formula; symmetry; system; functional; remark; result
ZrCuSn; P31m, no. 157; Cu_i (q = 0), 27-atom cell, from the pure elements; HSE06; doubtful: it includes the strain energy of another functional's geometry; formation energy 1.90 eV
Hf5S6Se2Te2; Cm, no. 8; Hf_i (q = 0), 30-atom cell, from the pure elements; r2SCAN+rVV10; doubtful: it includes the strain energy of another functional's geometry; formation energy -0.63 eV
YAgSn; P6_3mc, no. 186; -; r2SCAN-L; -; density of states within about 0.2 eV of the Fermi energy 0.163 states/eV per atom
La3Pt4Ge4; Immm, no. 71; V_La (q = 0) (12-fold site), 33-atom cell, from the pure elements; HSE06; doubtful: it includes the strain energy of another functional's geometry; formation energy 4.96 eV